First-principles data

## MoTiY2CSi2 (Cm, #8), ordering with Cm symmetry, 33% of pairs unlike
PBEsol results
formation energy: -0.67 eV per atom

## Ta3NaK2O9 (P-3m1, #164)
vdW-DF results
calculated smallest direct gap: 2.424 eV

## Bi2UO6 (P-3m1, #164), (0001)-plane biaxial strain: +3%, cell clamped out of plane
SevenNet-0+D3(BJ) (machine-learned potential) results
energy relative to the unstrained cell: 25.70 meV/atom
mean in-plane stress, positive in tension: 9.118 GPa

## Ta6FeBi2 (P-62m), on the lattice of Ta6FeSb2
r2SCAN results
calculated band gap: 0.00 eV

## NbRe2S4Se2 (P3m1)
r2SCAN+D3(BJ) results
density of states within about 0.2 eV of the Fermi level: 0.688 states/eV per atom

## BiAuCa (P63/mmc, #194)
PBEsol results
shear modulus (Hill average): 18.81 GPa
Young's modulus (Hill average): 50.32 GPa
elastic constant C11: 117.5 GPa
elastic constant C12: 87.27 GPa
elastic constant C13: 21.64 GPa
elastic constant C33: 49.50 GPa

## SnFeAgSe4 (Imma, #74), (001)-plane biaxial strain: +2%, cell clamped out of plane
HSEsol results
largest spin moment on one atom: 1.422 μB

## Al5Fe6Mn (Cmmm, #65), -1% isotropic strain within the (001) plane
PBEsol+DMFT results
largest lasting moment of a d shell in the paramagnet: 2.257 μB
largest instantaneous moment of a d shell: 2.752 μB
mass enhancement of the quasiparticles: 2.530